Simulation summary

optB88-vdW gives brookite TiO₂(010) in Pbca (9.3-Å-thick slab) (remark: doubtful: it includes the strain energy of another functional's geometry) a surface energy γ of 1.28 J/m2. As measured, TiO2 (brookite, Pbca) has a mean surface energy of 1 J/m² (calorimetry).
PET-OMat-S (machine-learned potential) gives B1 ScSb(001) (8.8-Å-thick slab) a surface energy γ of 0.52 J/m2.
PBE predicts that NiAs-type CrSb(112̄0) in P6₃/mmc (8.0-Å-thick slab) has a surface energy γ of 1.00 J/m2.
MACE-MPA-0 (machine-learned potential) predicts that the (100) surface of InGaSeTe in C2 (4.2 Å film) has a surface energy γ of 0.15 J/m2.
PBEsol predicts that orthorhombic InGaN₂(100) in Pmn2₁ (8.5-Å-thick slab) (remark: doubtful: it includes the strain energy of another functional's geometry) has a surface energy γ of 1.50 J/m2.
PET-OMat-S (machine-learned potential) gives the (10-10) surface of wurtzite ZnSe in P63mc (10.4 Å film) a surface energy γ of 0.27 J/m2. Experiment gives ZnSe (F-43m) a surface energy of 0.6 J/m² ((110) face, fracture energy, fracture experiments).
PBEsol predicts that the (110) surface of YPtZn in I4mm (7.5 Å film) has a surface energy γ of 0.96 J/m2.
PBEsol predicts that rhombohedral ZnSiP₂(112̄0) in R3m (3.8-Å-thick slab) has a surface energy γ of 0.58 J/m2.
PBEsol gives monoclinic AlIn₅As₆(010) in Cm (6.4-Å-thick slab) a surface energy γ of 0.60 J/m2.
PBE gives monoclinic InGa₂Sb₃(010) in Cm (13.5-Å-thick slab) a surface energy γ of 0.42 J/m2.
r²SCAN gives orthorhombic Hf₄NbC₃N₂(010) in Imm2 (9.0-Å-thick slab) a surface energy γ of 1.73 J/m2.
SCAN gives rhombohedral Zn₅Se₄Te(112̄0) in R3m (6.0-Å-thick slab) (remark: doubtful: it includes the strain energy of another functional's geometry) a surface energy γ of 0.41 J/m2.